We ran LAK on r²SCAN geometries on an In atom (bonded to 5 O and 1 H; to 6 O without the defect; 2.38 Å from the defect) at an O vacancy holding two H (charge 0; as two H on metals; the missing O was bonded to 3 In and 1 Zn; nearest metals In at 2.0 Å, In at 2.5 Å, Zn at 2.5 Å, In at 2.7 Å and In at 2.8 Å) in a-In–Ga–Zn–O with cation ratio In:Ga:Zn = 5:1:3 (remark: such values missed their lab check, which had only other elements; a learned potential made the glass; includes a lasting rearrangement of the glass) and found that its ¹¹⁵In quadrupolar coupling constant C_Q is 259 MHz.
When an In atom (bonded to 5 O; 3.91 Å from the defect) at interstitial H (charge -1; as a hydroxyl; nearest metals In at 2.8 Å, In at 2.8 Å, In at 2.9 Å, In at 3.0 Å and In at 3.1 Å) in a-In–Ga–Zn–O with cation ratio In:Ga:Zn = 2:1:1 is calculated with LAK on r²SCAN geometries (remark: such values missed their lab check, which had only other elements; a learned potential made the glass; it may ionize in a larger cell; metals trap two of the electrons, and in HSE06 such forms are almost never as stable as charge +1; includes a lasting rearrangement of the glass), the ¹¹⁵In quadrupolar coupling constant C_Q is 195 MHz.
We ran r²SCAN on an In atom (bonded to 5 O; 3.76 Å from the defect) at an O vacancy holding one H (charge -1; as H on metal; the missing O was bonded to 2 In and 1 Ga; nearest metals In at 1.4 Å, In at 2.1 Å, Ga at 2.7 Å, Ga at 3.2 Å and Zn at 3.2 Å) in low-density amorphous structure of InGaZnO4 at 5.53 grams per cubic centimetre (remark: such values missed their lab check, which had only other elements; a learned potential made the glass; it may ionize in a larger cell; metals trap two of the electrons, and in HSE06 such forms are almost never as stable as charge +1) and found that its ¹¹⁵In quadrupolar coupling constant C_Q is -232 MHz and its η (EFG) is 0.65.
We ran HSE06 on r²SCAN geometries on an In atom (bonded to 4 O; to 5 O without the defect; 2.47 Å from the defect) at an O vacancy (charge +2; the missing O was bonded to 2 In and 2 Zn; nearest metals In at 2.5 Å, Zn at 2.6 Å, Zn at 2.6 Å, Zn at 2.6 Å and In at 2.7 Å) in a-In–Ga–Zn–O with cation ratio In:Ga:Zn = 5:1:6 (remark: such values missed their lab check, which had only other elements; a learned potential made the glass) and found that its ¹¹⁵In quadrupolar coupling constant C_Q is 414 MHz.
We ran HSE06 on r²SCAN geometries on an In atom (bonded to 6 O at 2.05 to 2.39 Å) in a-In–Ga–Zn–O with cation ratio In:Ga:Zn = 4:1:1 (sample 4, generated by quenching, no defect introduced) (remark: such values missed their lab check, which had only other elements; a learned potential made the glass) and found that its ¹¹⁵In quadrupolar coupling constant C_Q is -238 MHz.
When an In atom (bonded to 6 O; 3.95 Å from the defect) at interstitial H (charge +1; as a hydroxyl; nearest metals Ga at 2.4 Å, Ga at 2.5 Å, In at 2.7 Å, Ga at 2.8 Å and Ga at 3.0 Å) in amorphous InGaO_x (In/Ga = 1/5) is calculated with HSE06 on r²SCAN geometries (remark: such values missed their lab check, which had only other elements; a learned potential made the glass; the sign means little, as η is near 1), the ¹¹⁵In quadrupolar coupling constant C_Q is 174 MHz.
We ran LAK on r²SCAN geometries on an In atom (bonded to 5 O; 2.49 Å from the defect) at interstitial H (charge -1; as H on metal; nearest metals Ga at 1.8 Å, In at 2.0 Å, Zn at 2.4 Å, In at 2.5 Å and Ga at 2.8 Å) in a-In–Ga–Zn–O with cation ratio In:Ga:Zn = 3:2:1 (remark: such values missed their lab check, which had only other elements; a learned potential made the glass; usually not the lowest form at this charge; includes a lasting rearrangement of the glass) and found that its ¹¹⁵In quadrupolar coupling constant C_Q is 144 MHz.
We ran HSE06 on r²SCAN geometries on an In atom (bonded to 6 O; 3.69 Å from the defect) at an O vacancy (charge 0; the missing O was bonded to 1 In, 1 Ga and 2 Zn; nearest metals In at 1.5 Å, Zn at 2.2 Å, Zn at 2.3 Å, Ga at 2.7 Å and Zn at 3.5 Å) in a-In–Ga–Zn–O with cation ratio In:Ga:Zn = 1:1:2 (remark: such values missed their lab check, which had only other elements; a learned potential made the glass) and found that its ¹¹⁵In quadrupolar coupling constant C_Q is 247 MHz.
When an In atom (bonded to 5 O; 3.99 Å from the defect) (the higher in coupling of 2 such) at an O vacancy (charge +2; the missing O was bonded to 2 In, 1 Ga and 1 Zn; nearest metals Ga at 2.1 Å, In at 2.3 Å, Zn at 2.5 Å, In at 2.7 Å and Ga at 3.6 Å) in amorphous In-Ga-Zn oxide (In:Ga:Zn = 1:3:2) is calculated with LAK on r²SCAN geometries (remark: such values missed their lab check, which had only other elements; a learned potential made the glass; includes a lasting rearrangement of the glass), the ¹¹⁵In quadrupolar coupling constant C_Q is 344 MHz.
When an In atom (bonded to 6 O at 2.09 to 2.31 Å) in amorphous InZnO_x (In/Zn = 1/1) (sample 3, generated by quenching, no defect introduced) is calculated with HSE06 on r²SCAN geometries (remark: such values missed their lab check, which had only other elements; a learned potential made the glass), the ¹¹⁵In quadrupolar coupling constant C_Q is 228 MHz.
When an In atom (bonded to 5 O; 3.04 Å from the defect) at interstitial H (charge +1; as a hydroxyl; nearest metals Ga at 2.5 Å, Zn at 2.6 Å, In at 2.8 Å, In at 2.8 Å and In at 3.0 Å) in a-In–Ga–Zn–O with cation ratio In:Ga:Zn = 2:2:1 is calculated with r²SCAN (remark: such values missed their lab check, which had only other elements; a learned potential made the glass; the sign means little, as η is near 1), the ¹¹⁵In quadrupolar coupling constant C_Q is -111 MHz and the η (EFG) is 0.95.
When an In atom (bonded to 4 O; to 5 O without the defect; 3.84 Å from the defect) at an O vacancy (charge +2; the missing O was bonded to 3 In; nearest metals In at 1.9 Å, In at 2.2 Å, In at 2.6 Å, In at 3.5 Å and In at 3.7 Å) in a-In–Ga–Zn–O with cation ratio In:Ga:Zn = 10:1:1 is calculated with LAK on r²SCAN geometries (remark: such values missed their lab check, which had only other elements; a learned potential made the glass; the structure isn't a minimum in HSE06; includes a lasting rearrangement of the glass), the ¹¹⁵In quadrupolar coupling constant C_Q is -292 MHz.
When an In atom (bonded to 6 O and 1 H; to 6 O without the defect; 2.22 Å from the defect) at interstitial H (charge -1; as H on metal; nearest metals In at 1.8 Å, In at 2.2 Å, Ga at 2.3 Å, In at 2.6 Å and Ga at 3.5 Å) in amorphous InGaO_x (In/Ga = 2/1) is calculated with HSE06 on r²SCAN geometries (remark: such values missed their lab check, which had only other elements; a learned potential made the glass; usually not the lowest form at this charge), the ¹¹⁵In quadrupolar coupling constant C_Q is -232 MHz.
We ran LAK on r²SCAN geometries on an In atom (bonded to 5 O; 3.21 Å from the defect) at an O vacancy holding one H (charge +1; as H on metal; the missing O was bonded to 1 In, 1 Ga and 1 Zn; nearest metals Ga at 2.0 Å, Zn at 2.0 Å, In at 2.2 Å, In at 3.2 Å and In at 3.3 Å) in amorphous In-Ga-Zn oxide (In:Ga:Zn = 4:2:3) (remark: such values missed their lab check, which had only other elements; a learned potential made the glass; includes a lasting rearrangement of the glass) and found that its ¹¹⁵In quadrupolar coupling constant C_Q is -151 MHz.
When an In atom (bonded to 6 O; to 5 O without the defect; 2.76 Å from the defect) at interstitial H (charge +1; as a hydroxyl; nearest metals In at 2.7 Å, In at 2.8 Å, In at 2.8 Å, In at 3.0 Å and In at 3.0 Å) in amorphous InGaO_x (In/Ga = 3/1) is calculated with LAK on r²SCAN geometries (remark: such values missed their lab check, which had only other elements; a learned potential made the glass; includes a lasting rearrangement of the glass), the ¹¹⁵In quadrupolar coupling constant C_Q is -388 MHz.
When an In atom (bonded to 5 O at 2.06 to 2.29 Å) in amorphous InZnO_x (In/Zn = 1/3) (sample 3, generated by quenching, no defect introduced) is calculated with LAK on r²SCAN geometries (remark: such values missed their lab check, which had only other elements; a learned potential made the glass), the ¹¹⁵In quadrupolar coupling constant C_Q is -194 MHz.
When an In atom (bonded to 4 O and 1 H; to 5 O without the defect; 2.17 Å from the defect) at an O vacancy holding two H (charge +2; as one H on metal and a hydroxyl; the missing O was bonded to 2 In and 1 Ga; nearest metals Ga at 1.8 Å, In at 2.2 Å, In at 2.4 Å, Ga at 3.4 Å and Zn at 3.5 Å) in a-In–Ga–Zn–O with cation ratio In:Ga:Zn = 3:1:2 is calculated with HSE06 on r²SCAN geometries (remark: such values missed their lab check, which had only other elements; a learned potential made the glass), the ¹¹⁵In quadrupolar coupling constant C_Q is 144 MHz.
We ran HSE06 on r²SCAN geometries on an In atom (bonded to 5 O; 2.64 Å from the defect) at interstitial H (charge +1; as a hydroxyl; nearest metals Zn at 2.4 Å, Zn at 2.4 Å, In at 2.6 Å, Zn at 2.8 Å and Zn at 2.9 Å) in amorphous In-Ga-Zn oxide (In:Ga:Zn = 3:1:1) (remark: such values missed their lab check, which had only other elements; a learned potential made the glass) and found that its ¹¹⁵In quadrupolar coupling constant C_Q is -159 MHz.
When an In atom (with a share of the trapped electrons; neighbours O at 2.09, 2.18, 2.24, 2.33 and 2.39 Å; nearest metal Ga at 2.59 Å; 1.96 Å from the defect) at an O vacancy (charge 0; the missing O was bonded to 1 In, 1 Ga and 1 Zn; nearest metals Ga at 1.6 Å, Zn at 1.8 Å, In at 2.0 Å, Zn at 3.4 Å and Ga at 3.5 Å) in a-In–Ga–Zn–O with cation ratio In:Ga:Zn = 1:2:1 is calculated with r²SCAN (remark: such values missed their lab check, which had only other elements; a learned potential made the glass), the ¹¹⁵In quadrupolar coupling constant C_Q is -265 MHz and the η (EFG) is 0.76.
We ran HSE06 on r²SCAN geometries on an In atom (bonded to 6 O; 2.82 Å from the defect) at interstitial H (charge -1; as a hydroxyl; nearest metals In at 2.6 Å, In at 2.8 Å, Ga at 2.9 Å, Ga at 3.0 Å and Ga at 3.4 Å) in amorphous InGaO_x (In/Ga = 1/2) (remark: such values missed their lab check, which had only other elements; a learned potential made the glass; metals trap two of the electrons, and in HSE06 such forms are almost never as stable as charge +1) and found that its ¹¹⁵In quadrupolar coupling constant C_Q is 177 MHz.
When an In atom (bonded to 5 O at 2.07 to 2.26 Å) in amorphous InZnO_x (In/Zn = 5/1) (sample 2, generated by quenching, no defect introduced) is calculated with HSE06 on r²SCAN geometries (remark: such values missed their lab check, which had only other elements; a learned potential made the glass), the ¹¹⁵In quadrupolar coupling constant C_Q is -203 MHz.
When an In atom (bonded to 5 O; to 6 O without the defect; 2.37 Å from the defect) at an O vacancy (charge +2; the missing O was bonded to 2 In, 1 Ga and 1 Zn; nearest metals Zn at 2.0 Å, Ga at 2.4 Å, In at 2.4 Å, In at 2.4 Å and Zn at 3.2 Å) in a-In–Ga–Zn–O with cation ratio In:Ga:Zn = 2:1:2 is calculated with LAK on r²SCAN geometries (remark: such values missed their lab check, which had only other elements; a learned potential made the glass; includes a lasting rearrangement of the glass), the ¹¹⁵In quadrupolar coupling constant C_Q is -267 MHz.
We ran r²SCAN on an In atom (bonded to 6 O at 2.11 to 2.31 Å) (the 3rd highest in coupling of 3 such) in amorphous In2O3 (a-In2O3) (sample 3, generated by quenching, no defect introduced) (remark: such values missed their lab check, which had only other elements; a learned potential made the glass) and found that its ¹¹⁵In quadrupolar coupling constant C_Q is -130 MHz and its η (EFG) is 0.35.
When an In atom (bonded to 5 O at 2.10 to 2.35 Å) in amorphous In-Zn oxide (In:Zn = 1:5) (defect-free, quenched sample 1) is calculated with LAK on r²SCAN geometries (remark: such values missed their lab check, which had only other elements; a learned potential made the glass; the sign means little, as η is near 1), the ¹¹⁵In quadrupolar coupling constant C_Q is -101 MHz.